First-principles data

DFT (PBEsol) run on HfNbO4 in P-42_1m, neutral missing Nb atom, 24-atom cell, from the pure elements (remark: doubtful: a missing or small moment may come from starting with too little spin, or none) finished: defect formation energy = 4.36 eV
hybrid DFT (HSE06) run on N2ScY in C2/m, neutral missing N atom (next to 1 Sc and 5 Y), 32-atom cell, from the pure elements (remark: doubtful: it includes the strain energy of another functional's geometry) finished: defect formation energy = 3.55 eV
PET-OMat-S (machine-learned potential) run on Ge3Pt4SiTi4 in R3m, neutral missing Pt atom (site 3 of 4), 36-atom cell, from the pure elements finished: defect formation energy = 3.39 eV
r2SCAN+D3(BJ) run on Mg2Cd3S5 in Imm2, neutral Cd-on-Mg antisite, 30-atom cell, from the pure elements finished: defect formation energy = 1.73 eV
PET-OMat-S (machine-learned potential) run on GaInPd2Ti2 in P-6m2, neutral missing In atom, 36-atom cell, from the pure elements finished: defect formation energy = 1.17 eV
DFT (LDA) run on GaNbPt6 in P4/mmm, neutral missing Pt atom (next to 4 Ga and 8 Pt), 32-atom cell, from the pure elements (remark: doubtful: it includes the strain energy of another functional's geometry) finished: defect formation energy = 1.48 eV
DFT (r2SCAN) run on AlGa3Mg2O8 in C2/m, neutral missing O atom (next to 1 Al, 2 Ga and 1 Mg), 28-atom cell, from the pure elements finished: defect formation energy = 5.54 eV
DFT (LDA) run on RbPdCuF5 in Imma, neutral Pd vacancy, 32-atom cell, from the pure elements (remark: doubtful: it includes the strain energy of another functional's geometry) finished: defect formation energy = 2.21 eV
DFT (r2SCAN) run on Ni4P2Ta in P4_2/mnm, neutral missing P atom, 28-atom cell, from the pure elements finished: defect formation energy = 3.45 eV
rVV10 run on Hf2S10TaZr2 in P-3m1, neutral missing Zr atom, 45-atom cell, from the pure elements finished: defect formation energy = 8.83 eV
DFT (PBEsol) run on Ru2WZn in Fm-3m, neutral missing W atom, 32-atom cell, from the pure elements finished: defect formation energy = 3.79 eV
DFT (LDA) run on La6O12Zr in R-3, neutral Zr antisite on the La site, 38-atom cell, from the pure elements (remark: doubtful: it includes the strain energy of another functional's geometry) finished: defect formation energy = -1.99 eV
hybrid DFT (HSE06) run on HfScZr6 in Amm2, neutral missing Hf atom, 32-atom cell, from the pure elements (remark: doubtful: it includes the strain energy of another functional's geometry) finished: defect formation energy = 2.87 eV
hybrid DFT (HSE06) run on Ba2Ga7Sn in P-4m2, neutral native Ga interstitial, 30-atom cell, from the pure elements (remark: doubtful: it includes the strain energy of another functional's geometry) finished: defect formation energy = 2.22 eV
DFT (r2SCAN) run on NaTlS3 in Cm, neutral Na-on-Tl antisite, 30-atom cell, from the pure elements finished: defect formation energy = -1.34 eV
r2SCAN+D4 run on CdS2Se2Zn3 in R3m, neutral missing Se atom (next to 1 Cd and 3 Zn), 32-atom cell, from the pure elements finished: defect formation energy = 3.72 eV
hybrid DFT (HSE06) run on BiCsSTe in R3m, neutral missing Cs atom, 28-atom cell, from the pure elements (remark: doubtful: it includes the strain energy of another functional's geometry) finished: defect formation energy = 3.03 eV
PET-OMat-S (machine-learned potential) run on BaB6 (barium hexaboride) in Pm-3m, neutral missing B atom, 28-atom cell, B-rich finished: defect formation energy = 4.39 eV
r2SCAN+rVV10 run on C3MoNbTa4 in P3m1, neutral missing Ta atom (site 1 of 4), 36-atom cell, from the pure elements (remark: doubtful: it includes the strain energy of another functional's geometry) finished: defect formation energy = 5.29 eV
hybrid DFT (HSE06) run on V3W in Fm-3m, neutral missing vanadium atom (next to 8 V), 32-atom cell, W-rich (remark: doubtful: it includes the strain energy of another functional's geometry) finished: defect formation energy = 3.16 eV
r2SCAN+rVV10 run on Al3Co in P-3m1, neutral missing Co atom, 36-atom cell, Al-rich finished: defect formation energy = 0.78 eV
rev-vdW-DF2 run on N4Ta2Zr in Cmcm, neutral missing N atom (next to 2 Ta and 2 Zr), 42-atom cell, from the pure elements (remark: doubtful: it includes the strain energy of another functional's geometry) finished: defect formation energy = 3.27 eV
MACE-MPA-0 (machine-learned potential) run on Ag6SrZn6 in C2/m, neutral Zn antisite on the Ag site (site 2 of 3), 26-atom cell, from the pure elements finished: defect formation energy = 0.01 eV
SevenNet-l3i5 (machine-learned potential) run on Fe2Pd9Rh in P4/mmm, neutral Pd antisite on the Rh site, 48-atom cell, from the pure elements finished: defect formation energy = -0.39 eV